Computed values

Compound & Space group & Case & Functional & Result \\
\hline
Ba2OS & R-3m & - & r2SCAN+rVV10 & net moment 0.00 μB per atom \\
LiN & Immm & - & DFT-r2SCAN & volume 9.2 Å³ per atom \\
Ga$_{3}$CuLa & I4mm & - & DFT-r2SCAN & phonon-limited resistivity at 300 K along the best direction in r2SCAN 17.28 μΩ cm; ratio of the highest to the lowest resistivity by direction in r2SCAN 1.64; phonon-limited resistivity at 77 K by Ziman's formula 3.62 μΩ cm; rise of the phonon-limited resistivity with temperature at 300 K in r2SCAN 0.352 % per K; Drude lifetime of the electrons at 300 K in r2SCAN 11.0 fs; plasma energy in r2SCAN 4.73 eV \\
InK$_{2}$Br$_{3}$ & Immm & - & vdW-DF-cx & energy of formation -1.40 eV per atom \\
RbGeBr$_{3}$ & R$\bar{3}$ & - & r2SCAN+rVV10 & energy of formation -1.13 eV per atom \\
PtLi$_{2}$H$_{3}$ & Immm & - & a learned potential, on a structure that the potential relaxed and DFT didn't & volume by a learned potential, on a structure that it relaxed and DFT didn't 8.91 Å³ per atom; formation energy by a learned potential, on a structure that it relaxed and DFT didn't -0.410 eV per atom; energy above rivals by a learned potential, on a structure that it relaxed and DFT didn't 28 meV per atom \\
Sb$_{4}$Te$_{2}$Se & R$\bar{3}$m & temperature: 300, doping: 20 & scattering in proportion to the density of states in LDA with spin-orbit coupling & Seebeck coefficient with 10²⁰ electrons per cm³ at 300 K, with scattering in proportion to the density of states 13 μV/K; Seebeck coefficient with 10²⁰ holes per cm³ at 300 K, with scattering in proportion to the density of states -10 μV/K \\
Tl$_{2}$BH$_{4}$Cl & R3m & - & vdW-DF-cx & energy of formation -0.28 eV per atom \\
PdSi$_{3}$As$_{4}$ & I$\bar{4}$2m & - & DFT-r2SCAN & energy of formation -0.05 eV per atom \\
AlV$_{2}$ & I4/mmm & - & DFT-r2SCAN & energy of formation -0.23 eV per atom \\
CuY$_{2}$ & Pnma & - & DFT-r2SCAN & volume 24.8 Å³ per atom \\
MgPbSe$_{2}$ & Pmn2$_{1}$ & - & DFT (LDA) & energy of formation -0.86 eV per atom \\
MgZrSi & Pnma & - & DFT-PBEsol & energy of formation -0.53 eV per atom \\
SnCu$_{2}$Cs$_{2}$S$_{4}$ & C2 & temperature: 300 & Boltzmann equation in r2SCAN & mean lattice thermal conductivity at 300 K by the Boltzmann equation in r2SCAN 0.43 W/(m K); lattice thermal conductivity in its worst direction at 300 K by the Boltzmann equation in r2SCAN 0.25 W/(m K); ratio of the best direction's lattice thermal conductivity to the worst's at 300 K by the Boltzmann equation in r2SCAN 2.72 \\
InKGeTe$_{4}$ & I222 & - & DFT-HSE06 & calculated band gap 0.94 eV \\
Ba$_{2}$SeO$_{5}$ & I4mm & - & DFT-HSE06 & calculated band gap 3.86 eV \\
Be$_{2}$CuPt & Fm$\bar{3}$m & - & linear response in PBEsol & electron-phonon coupling λ 0.50 \\
Hg3V2O8 & P21/c & - & DFT-r2SCAN & density 6.14 g/cm³; energy above competing phases -2 meV/atom; cohesive energy 4.13 eV/atom \\
NiLaAsH & P3m1 & - & DFT-r2SCAN & resistivity at 300 K 26.5 μΩ cm \\
Pb$_{3}$NiZr$_{5}$ & P6$_{3}$/mcm & - & a learned potential, quasi-harmonic to first order, on a structure that the potential relaxed and DFT didn't & thermal expansion along c at 300 K by a learned potential 17.8 10⁻⁶/K \\
ScAgS$_{2}$ & R3m & - & DFT-r2SCAN & electronic permittivity by r2SCAN 7.53 \\
Pt$_{3}$La & Pm$\bar{3}$m & - & DFT-r2SCAN & density 16.07 g/cm³; energy above competing phases 141 meV/atom; cohesive energy 6.13 eV/atom; states at Fermi level 0.58 per eV per atom \\
Sn$_{3}$Re$_{6}$As$_{11}$ & R3m & element: Sn & a learned potential, harmonic, on a structure that the potential relaxed and DFT didn't & lowest optical phonon at Γ (negative if imaginary) by a learned potential 82 cm⁻¹; highest phonon at Γ without the LO shift by a learned potential 268 cm⁻¹; lowest phonon among the waves that double the cell (negative if imaginary) by a learned potential 70 cm⁻¹; most imaginary phonon (negative, or 0 if there is none) by a learned potential 0 cm⁻¹; top of the phonon spectrum by a learned potential 277 cm⁻¹; mean phonon frequency by a learned potential 184 cm⁻¹ \\
PbBrCl$_{3}$ & C2/m & - & G0W0 from r2SCAN, before the exciton & calculated band gap by G0W0, before the exciton 4.26 eV \\
TlBS$_{2}$ & R$\bar{3}$c & - & r2SCAN+rVV10 & density 4.84 g/cm³; energy above competing phases 25 meV/atom; cohesive energy 4.23 eV/atom \\
skutterudite Pt$_{4}$SrGe$_{12}$ & - & - & DFT-r2SCAN & net moment 0.00 μB per atom \\
HoB2C2 & P4/mbm & - & DFT-PBEsol & rise of pressure for each kelvin at fixed volume and 300 K by PBEsol 3.01 MPa/K; absolute value of the mean linear thermal expansion at 300 K by PBEsol 6.2 10⁻⁶/K \\
Cd4B6O12S & I-43m & - & DFT-r2SCAN & volume 10.9 Å³ per atom \\
CuLu$_{4}$Te$_{8}$ & Pm & - & r2SCAN+rVV10 & density 8.14 g/cm³; energy above competing phases 65 meV/atom; cohesive energy 4.41 eV/atom; states at Fermi level 0.08 per eV per atom \\
HfLiRbTe$_{3}$ & Cmcm & - & DFT-r2SCAN & energy of formation -1.15 eV per atom \\
Zn$_{2}$PI & R$\bar{3}$m & - & r2SCAN+rVV10 & density 5.06 g/cm³; cohesive energy 2.30 eV/atom; states at Fermi level 0.228 per eV per atom \\
ZrNbSe & P4/nmm & - & DFT-r2SCAN & energy of formation -0.95 eV per atom \\